{"compound": "Ge2HCl5", "space_group": "P2_1/c", "method": "rVV10", "calculated lowest direct bandgap [eV]": 3.191}
{"compound": "Ba2PdS", "space_group": "R-3m", "system": "in the unit cell of Ba2PdSe", "method": "r²SCAN", "calculated lowest direct bandgap [eV]": 1.160}
{"compound": "lanthanum stannate pyrochlore", "method": "HSEsol", "calculated lowest direct bandgap [eV]": 4.368, "experimental value": "optical gap 3.93 eV (cubic, hydrothermal powder, 13 nm crystallites, from absorption edge, UV-vis diffuse reflectance)"}
{"compound": "SnMg5Se4Te2", "space_group": "P3m1", "method": "HSE06", "calculated lowest direct bandgap [eV]": 2.026, "hole effective mass (harmonic mean over directions) [m_0]": 1.740}
{"compound": "SnPb2O4", "space_group": "Pmc2_1", "method": "HSE06", "calculated lowest direct bandgap [eV]": 1.285}
{"compound": "Rb3ReO4", "space_group": "Imm2", "system": "+1.2% uniaxial deformation along [001]", "method": "r2SCAN0", "calculated lowest direct bandgap [eV]": 4.202, "median photon energy hν for optical transitions [eV]": 10.10}
{"compound": "La2Mo4O15", "space_group": "P2_1/c", "system": "+1% (001) biaxial strain", "method": "HSE06", "calculated lowest direct bandgap [eV]": 4.744}
{"compound": "dry ice (carbon dioxide)", "system": "at 8 gigapascals", "method": "LDA", "calculated lowest direct bandgap [eV]": 7.258}
{"compound": "bismuth antimonate", "space_group": "Cmc2_1", "method": "r2SCANh", "calculated lowest direct bandgap [eV]": 4.161}
{"compound": "Rb2Pt4SeS5", "space_group": "Cm", "method": "SCAN", "calculated lowest direct bandgap [eV]": 1.567}
{"compound": "V2Te9", "space_group": "C2/c", "method": "HSE03", "calculated lowest direct bandgap [eV]": 0.726}
{"compound": "Cs2AgAuCl5F", "space_group": "Fmm2", "method": "HSE06", "calculated lowest direct bandgap [eV]": 2.127}
{"compound": "C16H28N2O2Zn", "space_group": "C2", "method": "HSE06+D3", "calculated lowest direct bandgap [eV]": 3.960}
{"compound": "CuC2N3", "space_group": "Pnma", "method": "MS-B86bl", "calculated lowest direct bandgap [eV]": 2.949}
{"compound": "cubic perovskite caesium cadmium fluoride", "method": "HSE06", "calculated lowest direct bandgap [eV]": 6.513, "median photon energy hν for optical transitions [eV]": 15.02}
{"compound": "C11H7N", "space_group": "P21", "system": "+2.25% biaxial strain in the (001) plane", "method": "SCC-DFTB+LJ (tight binding)", "calculated lowest direct bandgap [eV]": 3.167}